DFT results

OFR2 run on triclinic Hg1 Mg1 Se2 (space group P1), gold-for-mercury substitution (site 2 of 2), 25% Au-doped (remark: doubtful) finished: theoretical largest energy gap near the Fermi level = 0.570 eV